compound  system  functional  remark  result
Si vacancy near the interface of HfO2/SiO2 on Si0.75Ge0.25(001) strained to Si  7.3 Å into the Si0.75Ge0.25 from interface 1, the upper (001) face of Si0.75Ge0.25 against SiO2, at a site bonded to 2 Ge + 2 Si  HSE06  one site in one model; one charge is only metastable; a nearby site is lower; a lower state of another sort isn't counted; not converged with the cell's size; this method missed its lab check  vertical trap level above EV of Si0.75Ge0.25, charge state +1 → 0 0.21 eV; E_rel (q: +1 → 0, after the vertical transition) 0.22 eV; vertical trap level above EV of Si0.75Ge0.25, charge state 0 → +1 -0.22 eV; E_rel (q: 0 → +1, after the vertical transition) 0.21 eV; 1D configuration coordinate offset ΔQ, charge states +1/0 5.5 amu^½ Å
Ge vacancy near the pseudomorphic Si0.75Ge0.25/Si(001) interface  3.4 Å into the Si0.75Ge0.25 from interface 1, at a site bonded to 2 Ge + 2 Si  HSE06  one site in one model; includes a wider rearrangement of the stack; this method missed its lab check  vertical trap level above EV of Si0.75Ge0.25, charge state 0 → -1 0.64 eV; E_rel (q: 0 → -1, after the vertical transition) 0.13 eV; vertical trap level above EV of Si0.75Ge0.25, charge state -1 → 0 0.21 eV; E_rel (q: -1 → 0, after the vertical transition) 0.29 eV; 1D configuration coordinate offset ΔQ, charge states 0/-1 7.1 amu^½ Å
Si dangling bond (Si₂Ge back-bonds) near the interface of SiO2 with Si0.75Ge0.25(110) strained to the Si lattice  0.9 Å into the Si0.75Ge0.25 from interface 2  HSE06  one site in one model; this method failed its lab check on Si and SiC  vertical trap level above EV of Si0.75Ge0.25, charge state 0 → -1 1.19 eV; E_rel (q: 0 → -1, after the vertical transition) 0.29 eV; vertical trap level above EV of Si0.75Ge0.25, charge state -1 → 0 0.49 eV; E_rel (q: -1 → 0, after the vertical transition) 0.40 eV; 1D configuration coordinate offset ΔQ, charge states 0/-1 2.9 amu^½ Å